Computed values

| Compound | Symmetry | Method | Remark | E_mix (ref. Mg₂Pb₃Se₃Te₂ and Mg₂Pb₃Se₃S₂, both Imm2) [meV/atom] |
|---|---|---|---|---|
| Mg₂Pb₃Se₃TeS | Imm2 | r2SCAN0 | doubtful: it includes the strain energy of another functional's geometry | 9.392 |